Calculated properties

Task: estimate the PET-OMat-S (machine-learned potential) result for Rb2TiCl4Br2 (space group I4/mmm).
Answer: elastic constant C44 5.65 GPa, Poisson's ratio (Hill average) 0.292, longitudinal speed of sound in a polycrystal 2.315 km/s, transverse speed of sound in a polycrystal 1.255 km/s and elastic Debye temperature 131.6 K

Q: What does SevenNet-l3i5 (machine-learned potential) give for tetragonal CrPdAu$_{2}$ (space group P4/mmm, no. 123) (remark: doubtful: it relaxed to a cell whose proportions differ from the given one's by over 8%)?
A: The elastic constant C44 is 64.68 GPa, the Poisson's ratio (Hill average) is 0.377, the longitudinal speed of sound in a polycrystal is 3.713 km/s, the transverse speed of sound in a polycrystal is 1.649 km/s and the elastic Debye temperature is 216.1 K.

Task: estimate the SevenNet-l3i5 (machine-learned potential) result for trigonal Ba$_{6}$NiCu (space group P$\bar{3}$1c, no. 163).
Answer: elastic constant C44 9.62 GPa, Poisson's ratio (Hill average) 0.335, longitudinal speed of sound in a polycrystal 3.283 km/s, transverse speed of sound in a polycrystal 1.634 km/s and elastic Debye temperature 146.0 K

Q: What does PET-OMAD-S (machine-learned potential) give for hexagonal ScPtZn (space group P$\bar{6}$2m, no. 189)?
A: The elastic constant C44 is 45.98 GPa, the Poisson's ratio (Hill average) is 0.379, the longitudinal speed of sound in a polycrystal is 4.077 km/s, the transverse speed of sound in a polycrystal is 1.798 km/s and the elastic Debye temperature is 235.8 K.

Q: What does SevenNet-l3i5 (machine-learned potential) give for trigonal Fe$_{3}$Co$_{2}$Ni$_{5}$ (space group P3m1, no. 156)?
A: The elastic constant C44 is 69.70 GPa and the Poisson's ratio (Hill average) is 0.325.

Q: What does PET-OMAD-S (machine-learned potential) give for tetragonal W$_{5}$RuPt$_{4}$ (space group P4/mmm, no. 123)?
A: The elastic constant C44 is 179.7 GPa, the Poisson's ratio (Hill average) is 0.293, the longitudinal speed of sound in a polycrystal is 5.004 km/s, the transverse speed of sound in a polycrystal is 2.708 km/s and the elastic Debye temperature is 365.2 K.

Task: estimate the SevenNet-l3i5 (machine-learned potential) result for rhombohedral NbCo$_{2}$Ni (space group R$\bar{3}$m, no. 166).
Answer: elastic constant C44 48.62 GPa, Poisson's ratio (Hill average) 0.381, longitudinal speed of sound in a polycrystal 5.512 km/s, transverse speed of sound in a polycrystal 2.421 km/s and elastic Debye temperature 354.3 K

Task: estimate the MACE-MPA-0 (machine-learned potential) result for tetragonal Fe$_{7}$Co$_{5}$PdNi (space group P4mm, no. 99).
Answer: elastic constant C44 123.8 GPa and Poisson's ratio (Hill average) 0.321